diamond cubic Si (Fd-3m), Au on Si's site next to Sb on Si's site, in its lowest form at each charge / DD-r2SCAN (remark: the spin is unsure) / minimum principal component of the elastic dipole tensor, charge state +1, Fermi level at the valence band maximum (positive for expansion): 1.6 eV / intermediate principal value of the elastic dipole tensor (positive = expansive) for charge state +1, Fermi level at the VBM: 9.1 eV / maximum eigenvalue of the elastic dipole tensor P_ij for q = +1 and E_F = E_VBM (positive = expansive): 16.7 eV
C (Fd3̄m), H–Be defect pair (Hᵢ–Be_{C}), most favourable atomic arrangement for each defect charge / DD-r2SCAN / minimum principal component of the elastic dipole tensor, charge state -1, Fermi level at the valence band maximum (positive for expansion): 12.0 eV / intermediate principal value of the elastic dipole tensor (positive = expansive) for charge state -1, Fermi level at the VBM: 18.7 eV / maximum eigenvalue of the elastic dipole tensor P_ij for q = -1 and E_F = E_VBM (positive = expansive): 21.3 eV